Formula	Space group	Case	Theory	Remark	Result
Sc2TiIr3	P2/m	-	r²SCAN+SOC	-	average DOS within approximately ±0.4 eV of the Fermi level 0.520 states/eV per atom
CrCuSi₂Te₆	No. 146	-	HSE06+D3(BJ)	-	average DOS within approximately ±0.4 eV of the Fermi level 0.340 states/eV per atom; near-E_F spin polarization 1.82 %; largest atomic spin magnetic moment 3.318 Bohr magnetons; CrSiTe₃–CuSiTe₃ mixing energy (R3̄ endmembers as reference) 27.24 meV per atom
MgZn₂O₃	No. 71	-	rigid-ion Morse (force field)	-	ΔE relative to P3̄m1 0.25 meV per atom
ZrZnIn	P63/mmc	-	DFT (LDA)	-	atomic volume 18.2 A^3/atom
In3GaBNP4	Cm	-	DFT-HSE06	-	ρ 4.904 g/cc; mean nearest-neighbour (NN) spacing 2.139 Å; lattice parameter a 12.03 Å; lattice constant b 3.798 Å; unit-cell parameter c 9.360 Å; conventional-cell β 116.9 deg
Nb₃Co₄Cu	No. 139	-	DFT-PBEsol	-	softest optical mode frequency at q = 0 (negative if unstable) 115.5 cm^-1
ZnSiGeO₅	No. 15	-	DFT-PBEsol	-	static k value 10.3
CdZn₂Te₃	No. 9	-0.75% (001) biaxial strain	DFT-PBEsol	-	atomic volume 29.5 A^3/atom
MgPb₅SSe₅	No. 10	+3% (001) biaxial strain	DFT-HSE06	without LO-TO splitting	highest Γ-point phonon frequency 206 cm^-1
YBiO₂I₂	No. 99	-	r²SCAN+D3(BJ)	-	lattice parameter a 3.955 Å; unit-cell parameter c 9.258 Å; ρ 6.694 g/cc; mean nearest-neighbour (NN) spacing 2.636 Å
LiSr₂NTe	No. 123	-	SevenNet-l3i5 (machine-learned potential)	-	shear modulus (VRH average) 29.08 GPa; Young's modulus (Voigt–Reuss–Hill average) 72.45 GPa; C11 83.38 GPa; C12 33.92 GPa; C13 27.55 GPa; C33 82.62 GPa
TlCu3O2	P2	at 10 GPa	PET-MAD-S 1.6 (machine-learned potential)	-	atomic volume 13.3 A^3/atom